First-principles data

Crystal  System  Method  Remark  Electron energy at the peak of the ionization cross section [eV]
gaseous SnH2Me  name: dihydrido(methyl)tin  binary-encounter-Bethe (BEB) theory on G0W0 levels//ωB97X-D3(BJ)  not checked against measurements  58
gaseous ZnCl(Me-amd)  name: chloro(N,N'-dimethylacetamidinato)zinc  binary-encounter-Bethe (BEB) theory on G0W0 levels//ωB97X-D3(BJ)  not checked against measurements  80
gaseous GeH2(NHMe2)  name: (dimethylamine)dihydridogermanium  binary-encounter-Bethe (BEB) theory on G0W0 levels//ωB97X-D3(BJ)  not checked against measurements  63
gaseous SnO2  name: tin dioxide  binary-encounter-Bethe (BEB) theory on G0W0 levels//ωB97X-D3(BJ)  not checked against measurements  78
gaseous AlEt  name: ethylaluminium  binary-encounter-Bethe (BEB) theory on G0W0 levels//ωB97X-D3(BJ)  not checked against measurements  59
gaseous SiH2Ph  name: dihydrido(phenyl)silicon  binary-encounter-Bethe (BEB) theory on G0W0 levels//ωB97X-D3(BJ)  not checked against measurements  67